DFT results

Task: estimate the DFT (r2SCAN) result for wurtzite AlN alloyed with Mg and Ta at 16.7% and 8.33% of the cation sites, respectively ((0001) layer under equibiaxial strain of +3%, one Al$_{36}$Mg$_{8}$Ta$_{4}$N$_{48}$ special quasi-random cell, domain-wall-free polarity inversion through the h-BN-like layered structure) (remark: the same calculation in r2SCAN+rVV10 missed its lab check; real films switch at far lower fields).
Answer: homogeneous-switching coercive field from the path's steepest slope, forward 15.8 MV/cm and E$_{c}$,int from the path's maximum slope, backward direction 14.4 MV/cm

Q: What does DFT (PBEsol) give for polar orthorhombic (Pca21) Hf0.5Zr0.5O2 with Sc on 12.5% of the cation sites and compensating vacancies on 3.12% of the O sites (stress-free, one quasi-random Hf14Zr14Sc4O62 cell, uniform polarization reversal through the tetragonal structure) (remark: the same calculation in r2SCAN+rVV10 missed its lab check; real films switch at far lower fields)?
A: The homogeneous-switching coercive field from the path's steepest slope, forward is 5.1 MV/cm and the E$_{c}$,int from the path's maximum slope, backward direction is 4.9 MV/cm.